Calculated properties

According to DFT (PBE), Na2TaNbO6 (Pmm2) (remark: doubtful: it includes the strain energy of another functional's geometry) has a heat of formation of -2.56 eV atom⁻¹.

According to DFT (PBEsol), the iron gallium arsenide Fe6GaAs (P-6m2) (spins ferromagnetic) (remark: doubtful: it includes the strain energy of another functional's geometry) has a heat of formation of -0.08 eV atom⁻¹.

According to PBE+U, Ca2MnO3F (P4/nmm) has a heat of formation of -3.01 eV atom⁻¹.

According to AM05, the lanthanum ruthenium aluminum oxide La2RuAlO6 (Fm-3m) (remark: doubtful: it includes the strain energy of another functional's geometry) has a heat of formation of -2.60 eV atom⁻¹.

According to revPBE, W2In2BC (Amm2) (remark: doubtful: it includes the strain energy of another functional's geometry) has a heat of formation of 0.41 eV atom⁻¹.

At the PBE+D3(BJ) level, CdHgAsCl (P3m1) shows a heat of formation of -0.26 eV atom⁻¹.

At the DFT (PBE) level, RbYAg8 intermetallic (C2/m) shows a heat of formation of 0.02 eV atom⁻¹.

At the SevenNet-0 (machine-learned potential) level, the nickel gallium antimonide Ni2GaSb (Pmn2_1) (remark: doubtful: it relaxed to a cell whose proportions differ from the given one's by over 8%) shows a heat of formation of -0.26 eV atom⁻¹.

According to SevenNet-0 (machine-learned potential), InLiO (C2/m) has a heat of formation of -1.13 eV atom⁻¹.

According to DFT-LDA, HgSnSTe (P4/mmm) has a heat of formation of -0.18 eV atom⁻¹.

At the r2SCAN+D3(BJ) level, AgSe2NbO7 (Cmcm) shows a heat of formation of -1.40 eV atom⁻¹.

According to SevenNet-0+D3(BJ) (machine-learned potential), the lithium lanthanum gold oxide LiLa4AuO8 (Cmmm) has a heat of formation of -2.72 eV atom⁻¹.

According to r2SCAN+rVV10, the titanium molybdenum aluminum carbide TiMo3Al2C2 (P3m1) (remark: doubtful: it includes the strain energy of another functional's geometry) has a heat of formation of -0.39 eV atom⁻¹.

At the PW91 level, WIrO4 (Cmmm) shows a heat of formation of -1.46 eV atom⁻¹.

According to DFT (PBEsol), the cesium rubidium gold oxide CsRbAu2O4 (Amm2) (remark: doubtful) has a heat of formation of -0.87 eV atom⁻¹.

According to DFT (PBEsol), HfZrO4 (HZO) (R-3m) has a heat of formation of -3.51 eV atom⁻¹.

When TiS (P63/mmc) is measured, the formation enthalpy is -271.96 kJ/mol, or -1.4093 eV/atom (NiAs type, 298 K). According to BLYP, TiS (P63/mmc) (remark: doubtful: it includes the strain energy of another functional's geometry) has a heat of formation of -1.27 eV atom⁻¹.

According to DFT (PBE), the yttrium iron aluminum oxide Y2FeAlO6 (Fm-3m) has a heat of formation of -2.64 eV atom⁻¹.

At the DFT (PBEsol) level, the palladium rhodium oxide PdRh2O4 (Fd-3m) (remark: doubtful) shows a heat of formation of -0.52 eV atom⁻¹.

Experiment gives BiF3 (Fm-3m) a formation enthalpy of -904 kJ/mol, or -2.34 eV/atom (cubic). At the DFT (r2SCAN) level, alpha-bismuth fluoride shows a heat of formation of -2.41 eV atom⁻¹.

At the LAK level, CaIn2SbP (P6_3mc) (remark: doubtful: it includes the strain energy of another functional's geometry) shows a heat of formation of -0.61 eV atom⁻¹.

According to SevenNet-0+D3(BJ) (machine-learned potential), GaAlPSb (I2_12_12_1) has a heat of formation of -0.25 eV atom⁻¹.

According to SevenNet-0 (machine-learned potential), CsKH6PbO6 (R3) has a heat of formation of -1.20 eV atom⁻¹.

According to DFT (PBEsol), Ni2ZnC (Fm-3m) has a heat of formation of 0.81 eV atom⁻¹.